Computed values

bare Ir(111), surface Ir atom (bonded to H and 9 Ir; 0.1 Å above the adsorbate-free surface's top heavy atom) beside reacted HI (split into I (on Ir) and H (on Ir)), coverage 0.98 per nm² by r²SCAN on r²SCAN+rVV10 geometries (remark: other products may be lower) → net Bader charge of the iridium atom in the ground state -0.02 e, QTAIM charge of Ir in the presence of the core hole, including the hole's charge -0.21 e